Task: estimate the PBEsol result for the (101) facet of Zr2TiGa2 [P4/mbm, tetragonal] (6.6 Å film).
Answer: work function 3.84 eV

Task: estimate the HSE06 result for the (100) surface of Nb2Mo [I4/mmm] (8.0 Å film).
Answer: work function 3.62 eV

Q: What does r2SCAN give for a (001)-oriented slab of Ni8Ga2Sb (about 11 Å thick (on the ordered crystal's own axes), with Pt for the outermost Ni)?
A: The work function is 4.88 eV.

Task: estimate the HSE06 result for the (001) facet of Ta2Mo3 [P4/mmm, tetragonal] (8.0 Å film).
Answer: work function 3.71 eV

Q: What does r²SCAN+rVV10 give for the (100) facet of CoPdP [P4/nmm, tetragonal] (5.3 Å film)?
A: The work function is 4.92 eV.

Q: What does r2SCAN give for the (0001) facet of Zr3NO [R-3, rhombohedral] (5.2 Å film)?
A: The work function is 4.39 eV.

Task: estimate the r²SCAN+SOC result for the (111) surface of YbIn3 [Pm-3m] (13.2 Å film).
Answer: work function 3.92 eV

Task: estimate the PBEsol result for the (100) facet of Cd4HgO5 [C2/m, monoclinic] (19.3 Å film).
Answer: work function 4.83 eV

Task: estimate the HSE06 result for the (10-10) surface of Nb2RuCo3 [P63/mmc] (12.4 Å film) (remark: doubtful).
Answer: work function 3.97 eV

Q: What does PBEsol give for the (001) surface of Pd6Au3In2Sb [Immm] (6.4 Å film)?
A: The work function is 4.74 eV.

Q: What does r²SCAN+SOC give for the (10-11) facet of VW8Mo4 [R-3m, rhombohedral] (11.4 Å film)?
A: The work function is 4.12 eV.

Task: estimate the HSEsol result for the (101) facet of Ta5Mo2 [I4/mmm, tetragonal] (9.6 Å film).
Answer: work function 3.87 eV

Q: What does HSE06 give for the (110) surface of Ta5W [P4/mmm] (6.9 Å film)?
A: The work function is 4.90 eV.

Task: estimate the r2SCAN result for the (110) facet of Heusler ScCu2Ga [Fm-3m, cubic] (8.6 Å film).
Answer: work function 3.91 eV

Task: estimate the HSE06 result for the (010) facet of In6Ga2Bi [C2/m, monoclinic] (7.0 Å film).
Answer: work function 3.94 eV

Q: What does HSE06 give for the (110) surface of Hf3Pd5 [P4/mmm] (12.0 Å film)?
A: The work function is 4.04 eV.

Task: estimate the optB88-vdW result for the (001) surface of GaAl2PAs2 [Immm] (5.7 Å film).
Answer: work function 4.77 eV

Task: estimate the WC result for the (100) facet of TaPd [P4/nmm, tetragonal] (6.6 Å film).
Answer: work function 3.75 eV

Task: estimate the TM result for the (010) facet of Hf4TiC2N3 [Immm, orthorhombic] (9.0 Å film).
Answer: work function 2.86 eV

Q: What does SCAN+rVV10 give for a (110) film of LaSc2Al3 (about 12 Å thick (on the ordered crystal's own axes), with In for the outermost Al)?
A: The work function is 3.68 eV.

Task: estimate the HSE06 result for the (100) facet of SrMg2PtSi [I4mm, tetragonal] (4.4 Å film).
Answer: work function 2.46 eV

Task: estimate the HSE06 result for the (101) surface of Sc3RhCo2 [P4/mmm] (8.9 Å film) (remark: doubtful).
Answer: work function 3.51 eV

Task: estimate the LDA result for the (100) facet of Ca2Cu2Ga [C2/c, monoclinic] (13.7 Å film).
Answer: work function 2.79 eV

Task: estimate the PBEsol result for the (10-10) facet of Pd4Cu3Al2 [P-3m1, trigonal] (10.9 Å film).
Answer: work function 4.62 eV

Task: estimate the r2SCAN result for the (001) facet of PoSe3 [Im-3m, cubic] (11.7 Å film) (remark: doubtful: the k-mesh, or the interpolation on it, may be too coarse).
Answer: work function 5.11 eV

Task: estimate the SCAN+rVV10 result for the (100) facet of ScSbTe [I4/mmm, tetragonal] (6.2 Å film).
Answer: work function 4.77 eV

Q: What does HISS give for the (110) facet of Ti5WCo4 [P4/mmm, tetragonal] (8.5 Å film)?
A: The work function is 4.48 eV.

Task: estimate the HISS result for a sheet of GaSF [P3m1] (4 layers) (remark: doubtful).
Answer: work function 3.08 eV

Q: What does r2SCAN give for the (11-20) facet of V2GaC [R-3m, rhombohedral] (4.4 Å film)?
A: The work function is 4.17 eV.

Task: estimate the HSE12 result for the (11-20) facet of SrMgCu2Ga2 [P-3m1, trigonal] (8.5 Å film).
Answer: work function 3.60 eV

Q: What does PBEsol give for the (10-10) surface of Mn2Ga2Si [P-3m1] (10.4 Å film)?
A: The work function is 4.50 eV.

Q: What does MS-B86bl give for the (100) facet of Ru3Ir [Pmmn, orthorhombic] (4.3 Å film)?
A: The work function is 4.98 eV.